hexagonal Y6RhIn2 [P-62m, No. 189], neutral In_Y (14-fold site), 27-atom supercell, referenced to the pure elements / hybrid DFT (HSE06) (remark: doubtful: it includes the strain energy of another functional's geometry) / ΔEf: -0.65 eV
cubic YPd3Se4 [Pm-3n, No. 223], neutral H_i, 32-atom supercell, referenced to the pure elements / hybrid DFT (HSE06) (remark: doubtful: it includes the strain energy of another functional's geometry) / ΔEf: 1.92 eV
monoclinic SnSi3C2Ge2 [Pm, No. 6], neutral V_Si (site 6 of 6), 32-atom supercell, referenced to the pure elements / SevenNet-0 (machine-learned potential) / ΔEf: 2.73 eV
tetragonal Fe8Ga [I4/mmm, No. 139], neutral Ga_Fe (14-fold site), 27-atom cell, Ga-rich growth conditions / PET-OMat-S (machine-learned potential) / ΔEf: -0.19 eV
Hf2Zr2S3Se5 [P1], neutral S vacancy (site 3 of 3), 24-atom cell, from the pure elements / DFT (LDA) (remark: doubtful: it includes the strain energy of another functional's geometry) / ΔEf: 4.44 eV
hexagonal Sr5Ga5Bi [P-6m2, No. 187], neutral Bi_Ga (12-fold site), 33-atom supercell, referenced to the pure elements / PET-MAD-S 1.6 (machine-learned potential) / ΔEf: 0.50 eV
ScZnGaAl [Pmmm], neutral Al-on-Sc antisite, 32-atom cell, from the pure elements / MACE-MPA-0 (machine-learned potential) / ΔEf: 2.43 eV
YNiZn11 [P-1], neutral Ni-on-Zn antisite (next to 10 Zn), 26-atom cell, from the pure elements / hybrid DFT (HSE06) (remark: doubtful: it includes the strain energy of another functional's geometry) / ΔEf: -0.52 eV
triclinic ZrSn3S7Se [P1, No. 1], neutral V_S (site 1 of 7), 24-atom supercell, referenced to the pure elements / r2SCAN+D3(BJ) (remark: doubtful: it includes the strain energy of another functional's geometry) / ΔEf: 1.91 eV
Rb2Zn2OS2 [C2/m], neutral S interstitial, 28-atom cell, from the pure elements / optB88-vdW (remark: doubtful: it includes the strain energy of another functional's geometry) / ΔEf: 1.04 eV
tetragonal La2Pd5P2 [P4/mmm, No. 123], neutral P_i, 36-atom supercell, referenced to the pure elements / DFT-PBEsol / ΔEf: 0.63 eV
tetragonal BaIr4Ge6 [I-42m, No. 121], neutral V_Ge (site 2 of 2), 33-atom supercell, referenced to the pure elements / SevenNet-0 (machine-learned potential) / ΔEf: 0.65 eV
Y8CP3S4 [R-3m], neutral Y interstitial, 32-atom cell, from the pure elements / SevenNet-l3i5 (machine-learned potential) / ΔEf: 3.93 eV
triclinic Ge8S3Se5 [P1, No. 1], neutral V_Ge (site 1 of 6), 32-atom supercell, referenced to the pure elements / DFT (LDA) / ΔEf: 1.52 eV
Ga6PAs5 [R3], neutral Ga vacancy (site 3 of 4), 24-atom cell, from the pure elements / PBEsol+D3 (remark: doubtful: it includes the strain energy of another functional's geometry) / ΔEf: 3.44 eV
tetragonal MgYSc2O [P4/mmm, No. 123], neutral V_O, 30-atom supercell, referenced to the pure elements / DFT (LDA) (remark: doubtful: it includes the strain energy of another functional's geometry) / ΔEf: 7.22 eV
Cr5B2Ge [I4/mcm], neutral B vacancy, 32-atom cell, from the pure elements / rev-vdW-DF2 (remark: doubtful: it includes the strain energy of another functional's geometry) / ΔEf: 2.09 eV
hexagonal NbPtCu [P-6m2, No. 187], neutral V_Pt, 36-atom supercell, referenced to the pure elements / DFT-PBEsol (remark: doubtful) / ΔEf: 2.22 eV
triclinic HSbS2 [P-1, No. 2], neutral V_S (next to 1 Sb), 32-atom supercell, referenced to the pure elements / MS1 (remark: doubtful: it includes the strain energy of another functional's geometry) / ΔEf: 1.10 eV
monoclinic Al3N2P [Cm, No. 8], neutral P_Al (site 5 of 6), 36-atom supercell, referenced to the pure elements / DFT (LDA) / ΔEf: 3.24 eV
BaCaMn2O5 [P4/mmm], neutral Mn vacancy, 36-atom cell, from the pure elements / r2SCAN+rVV10 (remark: not the ground state; doubtful: it includes the strain energy of another functional's geometry) / ΔEf: 4.01 eV
rhombohedral Ta2W3S9Se [R3m, No. 160], neutral V_W (site 1 of 3), 45-atom supercell, referenced to the pure elements / BEEF-vdW (remark: doubtful: it includes the strain energy of another functional's geometry) / ΔEf: 4.83 eV
hexagonal KCdCO3F [P-6c2, No. 188], neutral V_O, 42-atom supercell, referenced to the pure elements / DFT-PBEsol / ΔEf: 4.06 eV
rhombohedral La6IrO12 [R-3, No. 148], neutral V_O (next to 1 Ir), 38-atom supercell, referenced to the pure elements / MACE-MPA-0 (machine-learned potential) / ΔEf: 2.71 eV
Zr4PtAg [P4/mmm], neutral Pt-on-Ag antisite, 24-atom cell, from the pure elements / MACE-MPA-0 (machine-learned potential) / ΔEf: -1.86 eV
tetragonal RhCu [I4_1/amd, No. 141], neutral Rh_Cu, 32-atom cell, Cu-rich growth conditions / hybrid DFT (HSE06) (remark: doubtful: it includes the strain energy of another functional's geometry) / ΔEf: -0.21 eV
YIr6Ge3Si [P-6m2], neutral Ir interstitial, 33-atom cell, from the pure elements / LAK (remark: doubtful: it includes the strain energy of another functional's geometry) / ΔEf: 4.85 eV
orthorhombic CsKZnSn [Ama2, No. 40], neutral V_Zn, 32-atom supercell, referenced to the pure elements / optPBE-vdW (remark: doubtful: it includes the strain energy of another functional's geometry) / ΔEf: 0.89 eV
monoclinic ScInAlN3 [C2/c, No. 15], neutral Al_In, 36-atom supercell, referenced to the pure elements / DFT (LDA) (remark: doubtful: it includes the strain energy of another functional's geometry) / ΔEf: -2.74 eV
V2MoSi [P42/mmc], neutral Si vacancy, 32-atom cell, from the pure elements / r2SCAN+D3(BJ)-ATM (remark: doubtful: it includes the strain energy of another functional's geometry) / ΔEf: 5.58 eV
orthorhombic V3Rh5 [Amm2, No. 38], neutral vanadium on the rhodium site (site 3 of 3), 32-atom cell, Rh-rich growth conditions / MACE-MPA-0 (machine-learned potential) / ΔEf: 1.65 eV
orthorhombic Fe14ZnGe [Cmmm, No. 65], neutral V_Fe (site 6 of 6), 32-atom supercell, referenced to the pure elements / DFT (r2SCAN) / ΔEf: 1.78 eV